When manganese rhodium sulfide (Mn$_4$RhS$_8$) (space group C2/m) (start: HSE06) is calculated with spin-polarised G0W0@HSE06, the margin from the conduction edge up to the lowest empty d level by G0W0 from HSE06 is 0.00 eV.